Q: What does r2SCAN meta-GGA give for an O atom (neighbours Zn at 2.00 Å (which has 4 O), Zn at 2.02 Å (4 O), Zn at 2.03 Å (4 O), In at 2.17 Å (6 O); 3.62 Å from the defect) at an O vacancy with one H 3.4 Å away (charge -1; as H on metal; the missing O was bonded to 1 Ga and 3 Zn; the metals nearest to the vacant site are Zn at 1.5 Å, Ga at 1.6 Å, Zn at 2.8 Å, Zn at 3.3 Å and Zn at 3.4 Å) in non-crystalline In–Ga–Zn oxide with [In]:[Ga]:[Zn] = 1:1:2 (remark: not checked against measurements; a learned potential made the glass; metals trap two of the electrons, and in HSE06 such forms are almost never as stable as charge +1; without the cell's charged background, about 0.2 eV higher per unit of positive charge; with the core hole its sign may differ)?
A: The initial-state oxygen 1s core-electron binding energy minus its mean value in the film without defects is -0.24 eV and the initial-state chemical shift of the O 1s XPS binding energy from the same atom's defect-free value is -0.66 eV.

Q: What does r2SCAN+rVV10 give for the ligand transfer F* + SiCl3(CH3) → Cl* + SiFCl2(CH3), which hands Cl to a top Al atom (originally bonded to 5 F) on α-AlF3(01-12) at its fivefold-coordinated site (1.92 nm² supercell) (remark: this method missed its lab check on barriers; a more strongly bound state lies off this path; the ligand ends on another atom)?
A: The overall barrier height with desorption, max(E_j − E_i) for state j after state i is 0.69 eV.

Task: estimate the PBE0-D3(BJ)/SMD//B3LYP-D4 result for the aqueous cleavage of the Sc-O bond of ScF2(H2O)-OSc(OH)2(H2O) (a cluster model of Sc2O3) by HF (3 further explicit waters, etchant at 1 mol/L, a path on which the metal first binds the new group) (remark: this method missed its lab check; includes the metal's uptake of water; the metal may hold too few waters; forms with a further bridge, which can be much lower, were left out).
Answer: ΔG of the reactant complex vs. separated reactants (25 °C) -78.8 kJ/mol, activation free energy from the separated reactants to the first transition state (Sc–F bond formation) at 25 °C -55.2 kJ/mol, Gibbs energy of the Sc–O cleavage transition state (TS2) at 25 °C measured from the reactants at infinite separation -68.7 kJ/mol and ΔG_PC relative to isolated reactants (T = 25 °C) -86.5 kJ/mol

Task: estimate the r2SCAN+rVV10 with PBEsol's Born charges and ε∞ result for perovskite-type BaZrO3 in which cerium replaces 1 of the zirconium atoms in 8 formula units (sp. gr. R-3, zero-stress lattice held fixed, one domain at 0 K, pseudocubic a, b, c from shortest to longest) (remark: not checked against measurements).
Answer: dielectric constant along c between fields of ±1 MV/cm 47.6, induced polarisation along the c axis at 1 MV/cm 4.12 μC/cm2 and ESD at 1 MV/cm along c 2.05 J/cm³

Q: What does HSE06 hybrid DFT give for the Ga-Sb pair (Ga_Sn–Sb_Sn) in rutile tin dioxide (charge +1, spin 1/2, about Cs symmetry, nucleus: O with 1 Ga at 2.16 Å and 2 Sn at 2.18 to 2.21 Å, with the most spin)?
A: The isotropic hyperfine parameter a for ¹⁷O is -53.0 MHz, the ¹⁷O dipolar hyperfine coupling T (A∥ = a_iso + 2T) is -132 MHz, the quadrupolar coupling constant χ of oxygen-17 is -13.3 MHz, the asymmetry parameter η is 0.16, the atomic spin population (Voronoi partitioning) is 0.901 electrons and the atomic s spin population ρ_s (PAW sphere) is 0.013 electrons.

Task: estimate the r2SCAN+rVV10 result for a BaTiO3–BaZrO3 perovskite superlattice with (110) orientation (1 cation planes alternating with 1, at zero stress, P4mm space group, pseudo-cubic axes ordered a ≤ b) (remark: not checked against measurements).
Answer: average polar displacement of Ti along a 0.000 Å, average Ti polar off-centering along b 0.000 Å and mean Ti polar displacement ⟨u_c⟩ 0.211 Å

Task: estimate the r2SCAN-D4//ωB97X-D3(BJ) result for the gas-phase dissociative electron attachment e⁻ + MnCp(CO)(OH2) → MnCp(CO)⁻ + H2O (remark: not checked against measurements; a ground state's spin is unsure).
Answer: thermochemical threshold at 0 K -0.64 eV

Q: What does PBEsol (partly with r2SCAN force constants) + T-matrix and Boltzmann transport give for a B interstitial defect (B_i) in alpha-beryllium oxide ([defect] = 1×10²⁰ cm⁻³, q = +3, ignoring scattering from mobile carriers) (remark: the same calculation in r2SCAN missed its lab check on dopants that give free carriers; the defect's scattering is probably a little low)?
A: The ⟨τ_ph-def⁻¹⟩ at 3 THz (IFC perturbation only) is 0.78 ns⁻¹, the ⟨τ_ph-def⁻¹⟩ at 4 THz (IFC perturbation only) is 4.0 ns⁻¹, the ⟨τ_ph-def⁻¹⟩ at 6 THz (IFC perturbation only) is 100 ns⁻¹, the ⟨τ_ph-def⁻¹⟩ at 8 THz (IFC perturbation only) is 83 ns⁻¹, the ⟨τ_ph-def⁻¹⟩ at 12 THz (IFC perturbation only) is 180 ns⁻¹ and the ⟨τ_ph-def⁻¹⟩ at 16 THz (IFC perturbation only) is 240 ns⁻¹.